PBE0-D3(BJ) gives gaseous Mg(iBu)Cl a dipole moment of 2.97 D, a HOMO energy of -7.00 eV, a calculated HOMO-LUMO gap of 6.02 eV, a zero-point energy of 318.6 kJ/mol, a standard entropy at 298 K of 383 J/(mol K) and a harmonic wavenumber of the strongest infrared band of 616 cm-1.
scalar-relativistic r2SCAN predicts that the He + Mo system (two neutral atoms in free space) (lowest-lying state found, taken as positive with the positive pole at Mo) has a dipole moment (0.7 Å apart) of 1.08 D, a dipole moment (0.8 Å apart) of 1.14 D, a dipole moment (0.9 Å apart) of 1.13 D, a dipole moment (1 Å apart) of 1.02 D, a dipole moment (1.1 Å apart) of 0.88 D and a dipole moment (1.2 Å apart) of 0.74 D.